{"formula": "CsZn2HP2O8", "sg": "Cmce", "case": "(110) surface, ending in O (out of PO) over O, P (out of PO) and O, from the bulk band edges", "xc": "r2SCAN", "E_vac − E_VBM [eV]": 7.7}
{"formula": "(101)-oriented RbNaS surface", "sg": "P4/nmm", "case": "terminated by Rb over Na, from the bulk band edges", "xc": "HSE06", "E_vac − E_VBM [eV]": 3.5}
{"formula": "CsAuTe", "sg": "Pmma", "case": "(012) surface, ending in Te over Cs, from the bulk band edges", "xc": "r2SCAN+rVV10", "E_vac − E_VBM [eV]": 4.4}
{"formula": "(001)-oriented Mg3Nb2O8 surface", "sg": "Cmce", "case": "terminated by half a layer of Mg2O2 over O, Nb, MgO4, Nb, O and Mg2O2, from the bulk band edges", "xc": "HSE06", "E_vac − E_VBM [eV]": 7.5}
{"formula": "(201)-oriented YSc3O6 surface", "sg": "Ia-3", "case": "terminated by O (out of 4 O) over Sc, ScO, O, 3 O (out of 4 O) and Y2Sc2, from the bulk band edges", "xc": "r2SCAN", "E_vac − E_VBM [eV]": 6.4}
{"formula": "(100)-oriented Ag2GeSeS2 surface", "sg": "Cmc21", "case": "terminated by Ag over S, from the bulk band edges", "xc": "r2SCAN", "E_vac − E_VBM [eV]": 5.6}
{"formula": "(100)-oriented Bi4CoAl7O18 surface", "sg": "P2", "case": "terminated by Bi over AlO4, from the bulk band edges", "xc": "HSE06", "E_vac − E_VBM [eV]": 5.6}
{"formula": "(10-10)-oriented K6HgSe4 surface", "sg": "P63mc", "case": "terminated by K over 2 K, from the bulk band edges", "xc": "r2SCAN+rVV10", "E_vac − E_VBM [eV]": 3.1}
{"formula": "(010)-oriented Sb2F7 surface", "sg": "P21/m", "case": "terminated by F over Sb, from the bulk band edges", "xc": "HSE06", "E_vac − E_VBM [eV]": 8.6}
{"formula": "(011)-oriented Rb3PO4 surface", "sg": "Pnma", "case": "terminated by Rb over Rb and O, from the bulk band edges", "xc": "r2SCAN", "E_vac − E_VBM [eV]": 3.8}
{"formula": "(100)-oriented Ge surface", "case": "terminated by Ge over Ge, from the bulk band edges", "measured": "Ge (Fd-3m): ionisation energy 4.8 eV (vacuum-cleaved surface)", "xc": "r2SCAN", "E_vac − E_VBM [eV]": 4.6}
{"formula": "(010)-oriented Ba3Sn2O7 surface", "sg": "Cmmm", "case": "terminated by O over Ba, from the bulk band edges", "xc": "HSE06", "E_vac − E_VBM [eV]": 4.5}